Simulation summary

According to DFT-r2SCAN, monoclinic ordered KAuI₀.₅Cl₁.₅ in Cm, no. 8 has an atomic volume of 36.2 A^3/atom.
According to DFT-r2SCAN, monoclinic CaMgSe₂ in C2/m, no. 12 has a ΔHf of -1.78 eV atom⁻¹.
According to HISS, hexagonal MoPt₃ in P6₃/mmc, no. 194 has a D(E) averaged from about 0.4 eV below to about 0.4 eV above EF of 0.460 states/eV per atom.
At the MACE-MPA-0 (machine-learned potential) level, monoclinic ordered AgAlS₁.₅Te₀.₅ in C2, no. 5 shows a ΔHf of -0.64 eV atom⁻¹.
According to r²SCAN+rVV10, monoclinic Br₄VZn in C2/m, no. 12 (remark: not the ground state; doubtful: it includes the strain energy of another functional's geometry) has a ΔHf of -1.34 eV atom⁻¹.
According to DFT-PBEsol, Sn2Ge4Se2TeS3 in Cm has a mean Te–neighbor distance (3 nearest neighbors) of 2.856 Å and a mean S–neighbor distance (3 nearest neighbors) of 2.593 Å.
At the DFT-r2SCAN level, α-zinc pyrovanadate (-1.5% uniaxial strain along [001], other dimensions held) shows an E_strained − E_unstrained of 1.445 meV per atom and a uniaxial normal stress (compression negative) of -2.335 GPa.
According to DFT-HSE06, delta-Al₃Ni₂ in P3̄m1, no. 164 (+0.75% shear strain between [0001] and [11-20]) has a D(E) averaged from about 0.2 eV below to about 0.2 eV above EF of 0.206 states/eV per atom, an E_strained − E_unstrained of 0.235 meV per atom and a shear component of the stress tensor of 0.758 GPa.
According to DFT-r2SCAN, Hg4S3Te in Cm has a ρ of 7.569 g/cm3, an avg. NN distance rNN of 2.578 Å, an a-axis lattice constant of 15.89 Å, a cell length b of 4.309 Å, a c-axis length of 7.395 Å and a lattice angle β of the conventional cell of 117.2 degrees.
According to DFT-r2SCAN, monoclinic ordered Rb₀.₂Cs₀.₆K₀.₂F in Cm, no. 8 has a largest normal-mode wavenumber at the simulation cell's Brillouin-zone center of 225.3 1/cm and a ΔE_mix vs. C2/m RbK₄F₅ and C2/m RbCs₄F₅ of 11.68 meV per atom.
At the TM level, cubic Mg₄OSe₃ in P4̄3m, no. 215 shows an atomic volume of 21.4 A^3/atom.
According to r²SCAN+D3(BJ)-ATM, orthorhombic AsIn₄NSb₂ in Pmm2, no. 25 has a computed energy band gap of 0.00 eV.
At the DFT-r2SCAN level, orthorhombic AlGa₂N₂P in Imm2, no. 44 (+1% biaxial strain in the (100) plane) shows an E_strained − E_unstrained of 2.803 meV per atom and an average in-plane stress (tensile positive) of 3.330 GPa.
At the DFT-PBEsol level, monoclinic HfO₄Zn₂ in C2/m, no. 12 shows a ΔHf of -2.29 eV atom⁻¹.
At the DFT-PBEsol level, orthorhombic AlHI in Immm, no. 71 (on the lattice of InHI) shows an avg. NN distance rNN of 2.197 Å and an average nearest-neighbor distance at the 9-coordinate Al site of 3.288 Å.
At the PET-OMat-S (machine-learned potential) level, half-Heusler AsCoZr (-1.2% biaxial strain in the (001) plane) shows a lowest zone-center optical phonon frequency (negative if imaginary) of 206.8 1/cm, a mean κ_lat (T = 300 K) of 20.03 W m-1 K-1, a κL (⊥ c, 300 K) of 20.14 W m-1 K-1, a c-axis lattice thermal conductivity at 300 K of 19.81 W m-1 K-1 and a mean phonon thermal conductivity κph at 300 K, excluding phonon-isotope scattering of 20.66 W m-1 K-1.
At the DFT-r2SCAN level, trigonal La₃S₆Y in P3m1, no. 156 (-0.5% biaxial strain in the (11-20) plane) shows an E_strained − E_unstrained of 0.255 meV per atom and an average in-plane stress (tensile positive) of -0.317 GPa.
At the WC level, CsLi2F3 in Immm shows a ΔHf of -3.06 eV atom⁻¹.
At the HISS level, Ti5Al2 in C2/m shows an incompressibility of 130 GPa.
According to DFT-PBEsol, tetragonal Br₄LiMn in I4̄, no. 82 has an atomic volume of 29.6 A^3/atom.
According to PET-MAD-S 1.6+D3(BJ) (machine-learned potential), tetragonal CdN₂Si in I4̄2d, no. 122 has a lowest zone-center optical phonon frequency (negative if imaginary) of 127.2 1/cm.
At the PET-MAD-S 1.6+D3(BJ) (machine-learned potential) level, orthorhombic Fr₂S₂Se in Cmc2₁, no. 36 shows a Voigt–Reuss–Hill shear modulus of 6.19 GPa, a Hill Young's modulus EH of 15.92 GPa, a largest normal-mode wavenumber at the simulation cell's Brillouin-zone center of 369.4 1/cm, a ΔE_mix vs. Cmc21 Fr₂Se₃ and Cmc21 Fr₂S₃ of -2.265 meV per atom, a ν_VRH of 0.287 and a longitudinal wave velocity of the polycrystalline aggregate of 1.966 km/s.
According to DFT-r2SCAN, orthorhombic B₄Co₂Nb in Immm, no. 71 has a D(E) averaged from about 0.2 eV below to about 0.2 eV above EF of 0.252 states/eV per atom.
According to PET-OMat-S (machine-learned potential), orthorhombic AsMgSb in Pna2₁, no. 33 has a Voigt–Reuss–Hill shear modulus of 15.33 GPa, a Hill Young's modulus EH of 40.34 GPa, a largest normal-mode wavenumber at the simulation cell's Brillouin-zone center of 284.6 1/cm, a ΔE_mix vs. Pna21 MgSb₂ and Pna21 MgAs₂ of 6.626 meV per atom, a ν_VRH of 0.316 and a longitudinal wave velocity of the polycrystalline aggregate of 3.840 km/s.
At the HISS level, trigonal Ga₂GeRu₂ in P3̄m1, no. 164 shows an atomic volume of 15.1 A^3/atom.
According to DFT-PBEsol, LaCuS2 in P3m1 (+0.75% shear strain between [0001] and [1-100]) has a lowest zone-center optical phonon frequency (negative if imaginary) of 73.20 1/cm.
According to OFR2, cubic CHf₃Si in Pm3̄m, no. 221 has an atomic volume of 16.8 A^3/atom.
At the DFT-r2SCAN level, In2Ga2PAs3 in R3m (+1% biaxial strain in the (10-10) plane) shows a c-axis length of 41.06 Å, a ρ of 5.131 g/cm3, an avg. NN distance rNN of 2.498 Å, a smallest first-neighbour distance of indium of 2.576 Å, a longest In–neighbour distance in the first coordination sphere of 2.659 Å and a (101̄0) out-of-plane strain of -0.656 %.
At the DFT-PBEsol level, orthorhombic AsPRh₃ in I2₁2₁2₁, no. 24 (+0.8% biaxial strain in the (100) plane) shows a D(E) averaged from about 0.2 eV below to about 0.2 eV above EF of 0.503 states/eV per atom, an E_strained − E_unstrained of 1.900 meV per atom and an average in-plane stress (tensile positive) of 2.667 GPa.
According to DFT (LDA), rhombohedral ordered Cd₀.₅Zn₀.₅Al₂O₄ in R3m, no. 160 (remark: doubtful: it includes the strain energy of another functional's geometry) has a ΔHf of -2.82 eV atom⁻¹.
At the PET-OMat-S (machine-learned potential) level, rhombohedral ordered Sn₀.₅Ge₀.₁₂₅Si₀.₃₇₅ in R3m, no. 160 (remark: without LO-TO splitting) shows a highest phonon wavenumber at q = 0 (without LO–TO splitting) of 434 1/cm.
At the optPBE-vdW level, cubic Al₂Pd in Fm3̄m, no. 225 shows a D(E) averaged from about 0.2 eV below to about 0.2 eV above EF of 0.397 states/eV per atom and a Fermi velocity averaged over the Fermi surface of 10.40 10⁵ m/s.